Pt-Ni compound PtNi2 (C2/m) by PBEsol -> shortest distance between two atoms 2.519 Å
NaMn3O6 (sodium manganese oxide) (C2/m) by r2SCAN -> shortest distance between two atoms 1.905 Å
Na2 O6 Te1 Zr1 (R-3), (11-20) surface plane, 8.3 Å thin film by HSE06 (remark: doubtful: two programs disagree under PBEsol) -> shortest distance between two atoms 1.821 Å
Sr-In-Bi compound Sr2In3Bi2 (C2/m) by r2SCAN -> shortest distance between two atoms 2.918 Å
Zn2ZrF8 (zinc zirconium fluoride) (C2/m) by HSE06 -> shortest distance between two atoms 1.973 Å
C1 Si6 Sn1 (Cm) by r2SCAN -> shortest distance between two atoms 1.907 Å
Br1 I1 Li2 (Cm) by HSE06 -> shortest distance between two atoms 2.528 Å
S1 Sc1 Se1 (P21) by r2SCAN -> shortest distance between two atoms 2.510 Å
In-Au-Sn-Bi compound InAu2SnBi (C2/m) by r2SCAN -> shortest distance between two atoms 2.759 Å
Sr-Pd-In compound Sr2PdIn2 (C2/m) by r2SCAN -> shortest distance between two atoms 2.731 Å
La-Pt-Cu compound La3Pt2Cu4 (C2/m) by r2SCAN -> shortest distance between two atoms 2.405 Å
wolframite-type InVO4 (P2/c) by r2SCAN -> shortest distance between two atoms 1.743 Å
Hg3ZnS4 (mercury zinc sulfide) (Cm) by HSE06 -> shortest distance between two atoms 2.350 Å
As3 Br1 Hg2 (C2/c) by r2SCAN -> shortest distance between two atoms 2.438 Å
LaScNiS3 (P21/m) by r2SCAN -> shortest distance between two atoms 2.249 Å
Nb-V compound Nb5V (C2/m) by PBEsol -> shortest distance between two atoms 2.728 Å
Ca2Ni3O8 (C2/m) by HSE06 -> shortest distance between two atoms 1.826 Å
Ba2CaUO6 (barium calcium uranium oxide) (P21/c) by HSE06 -> shortest distance between two atoms 2.067 Å
Ge1 Rh1 Sc2 Si1 (C2/m) by r2SCAN -> shortest distance between two atoms 2.354 Å
La5 P4 Sb1 (C2/m) by r2SCAN -> shortest distance between two atoms 2.998 Å
Pb5SSe3Te (Cm) by HSE06 -> shortest distance between two atoms 2.988 Å
MnZnF4 (manganese zinc fluoride) (P21/c) by HSE06 (remark: not the ground state) -> shortest distance between two atoms 2.041 Å
Cr2Al (P-3m1), (10-10) surface, 14.1 Å film by r2SCAN (remark: doubtful) -> shortest distance between two atoms 2.141 Å
Au4Ag3Sn2 (C2/m) by PBEsol -> shortest distance between two atoms 2.856 Å
Sr-Cu-Al compound Sr4Cu2Al3 (C2/m) by PBEsol -> shortest distance between two atoms 2.509 Å
TaW2Mo8 (C2/m) by r2SCAN -> shortest distance between two atoms 2.704 Å
Se1 Sn4 Te3 (P2/c) by PBEsol -> shortest distance between two atoms 3.009 Å
Sc3 Si1 Te2 (C2/m) by r2SCAN -> shortest distance between two atoms 2.704 Å
Ti4AlSb (C2/m) by r2SCAN -> shortest distance between two atoms 2.780 Å
Ge2 Sc2 Se5 (Cm) by HSE06 -> shortest distance between two atoms 2.592 Å
Ru-Co-Ni compound RuCo2Ni2 (C2/m) by r2SCAN -> shortest distance between two atoms 2.452 Å
Hf-In compound Hf5In2 (C2/m) by PBEsol -> shortest distance between two atoms 3.029 Å